Simulation summary

r²SCAN ΔSCF on r²SCAN+rVV10 geometries gives a C atom (bonded to H and 2 C, and to Rh of the surface; one of 4 alike) of intact adsorbed HfCp(NMe2)3 on bare Rh(111) (coverage 1.01 per nm²) (remark: its lab check passed, but had no case like this; partly dissociated, with a bond stretched by over 18%) a C 1s BE (vs. E_F, one-point calibration to experiment) of 284.04 eV.
PBEsol ΔSCF on r²SCAN+rVV10 geometries gives a surface C atom (bonded to 3 C, and to Cl of the adsorbate; 0.1 Å above the adsorbate-free surface's top heavy atom) beside intact adsorbed MoO2Cl2 on hydrogen-free diamond(100) (2×1) symmetric-dimer surface (at a coverage of 0.99/nm²) (remark: its lab check passed, but had no case like this; partly dissociated, with a bond stretched by over 18%) a C 1s binding energy (referenced to the vacuum level of the adsorbate-free surface, calibrated to one measured line) of 291.90 eV and a XPS chemical shift of C 1s from the substrate component of 0.84 eV.
RPBE ΔSCF on r²SCAN+rVV10 geometries predicts that a C atom (in a molecule with no bond to the surface; bonded to 3 H and Al; one of 2 alike) of intact adsorbed AlMe2(OiPr) on Ru(0001) slab with H adatoms in threefold fcc sites at full monolayer coverage (at a coverage of 0.99/nm²) (remark: its lab check passed, but had no case like this; at best metastable, as a reacted form is lower) has a C 1s BE (vs. E_F, one-point calibration to experiment) of 283.03 eV.
HSE06 ΔSCF on r²SCAN+rVV10 geometries gives a C atom (in C3H8AlO2; bonded to 3 H and C; one of 2 alike) of the adsorbed product of the step O-AlMe(OiPr)* + H2O → O-Al(OH)(OiPr)* + CH4 (earlier: AlMe2(OiPr) monomer binds at O-H and loses Me as CH4) on hexagonal La2O3(0001) hydroxylated to 10.0 OH groups/nm² (at a coverage of 0.83/nm²) (remark: its lab check passed, but had no case like this; one of several forms of this termination; the surface is metastable, as it has a lower form; the product may have lower forms; a little less sure, as it converged slowly) a C 1s binding energy (referenced to the vacuum level of the adsorbate-free surface, calibrated to one measured line) of 288.82 eV.